DFT results

[r²SCAN] InGaZnO4 quenched into the amorphous state at 3 K ps⁻¹, O atom (bonded to 1 In and 2 Ga; 2.89 Å from the defect) at an O vacancy holding one H (charge -1; as H on metal; the missing O was bonded to 1 In, 1 Ga and 2 Zn; nearest metals Ga at 1.2 Å, Ga at 1.7 Å, Ga at 2.8 Å, Zn at 3.0 Å and In at 3.3 Å) (remark: such values missed their lab check; a learned potential made the glass; it may ionize in a larger cell; metals trap two of the electrons, and in HSE06 such forms are almost never as stable as charge +1): C_Q(¹⁷O) = 5.66 MHz, quadrupolar asymmetry parameter ηQ = 0.23
[rev-vdW-DF2//r2SCAN+rVV10] methylated amorphous SiO2 (a model of SiOCH), with 2.8 Si-CH3 and 1.4 OH per nm², dicarbonyl(methylcyclopentadienyl)(nitrosyl)molybdenum adsorbed, 1.45 nm² cell (remark: not checked against measurements; one patch of a glass that a learned potential made; the slab may have a lower form): adsorption energy for molecular (undissociated) adsorption, negative if favourable = -0.73 eV